DFT results

According to DFT-PBEsol, neutral antisite Ta on the Fe sublattice in TiTaFeCo [F-43m] (32-atom supercell) has a DOS within ~0.4 eV of E_F of 0.918 states/eV per atom, a spin polarisation in the vicinity of the Fermi level of 22.46 % and a largest on-site spin moment of 0.933 μB.
At the DFT-HSE06 level, C11b Cr2Al [I4/mmm] shows a DOS within ~0.4 eV of E_F of 0.468 states/eV per atom.
At the DFT-PBEsol level, a Fe substitutional on Pt in Hf2PtGe2 [C2/m] (with 16.7% iron) shows a DOS within ~0.4 eV of E_F of 0.436 states/eV per atom.
According to optB88-vdW, In2Au2Sn3 [I4mm] has a DOS within ~0.4 eV of E_F of 0.411 states/eV per atom.
According to DFT-r2SCAN, a Co substitutional on Cr (site 2 of 2) in TiCrN2 [P-3m1] (sublattice concentration 1/12) (remark: not the ground state) has a DOS within ~0.4 eV of E_F of 0.325 states/eV per atom, a spin polarisation in the vicinity of the Fermi level of -5.48 %, a total spin moment m_s of the cell of 32.42 μB and a largest on-site spin moment of 2.616 μB.
At the DFT (LDA) level, Sc4InS2 [P21/m] shows a DOS within ~0.4 eV of E_F of 0.671 states/eV per atom.
According to HISS, Ba3La6CoCu2 [P-31m] has a DOS within ~0.4 eV of E_F of 1.380 states/eV per atom.
At the DFT (LDA) level, Ag4Al5 [P-1] shows a DOS within ~0.4 eV of E_F of 0.323 states/eV per atom.
At the DFT-PBEsol level, a neutral Sc vacancy (site 3 of 3) in Sc4InBiO [P2_1/m] (28-atom supercell) (remark: doubtful: it relaxed to a cell whose proportions differ from the given one's by over 8%) shows a DOS within ~0.4 eV of E_F of 0.724 states/eV per atom.
According to DFT-PBEsol, a Ru substitutional on W in D019 WIr3 (sublattice concentration 1/6) has a DOS within ~0.4 eV of E_F of 0.693 states/eV per atom.
At the HSE12 level, neutral antisite Nb on the Zr sublattice in ZrNb2N3 [R32] (48-atom supercell) shows a DOS within ~0.4 eV of E_F of 0.240 states/eV per atom.
According to DFT-r2SCAN, NbMoNi14 [P4/mmm] has a DOS within ~0.4 eV of E_F of 0.994 states/eV per atom, a spin polarisation in the vicinity of the Fermi level of -51.72 % and a largest on-site spin moment of 0.780 μB.
According to HISS, HfTiAsP [P63mc] has a DOS within ~0.4 eV of E_F of 0.233 states/eV per atom.
According to DFT-r2SCAN, a Nb substitutional on vanadium (site 2 of 2) in V4MoRh5 [P4/mmm] (with 12.5% niobium) has a DOS within ~0.4 eV of E_F of 0.958 states/eV per atom.
According to DFT (LDA), a W substitutional on Nb in NbRu3Si2 [P4/mmm] (sublattice concentration 1/4) has a DOS within ~0.4 eV of E_F of 0.552 states/eV per atom.
According to r2SCAN+SOC, a neutral Cu vacancy (site 4 of 5) in LaCu10In [Pmmm] (24-atom cell) has a DOS within ~0.4 eV of E_F of 0.397 states/eV per atom.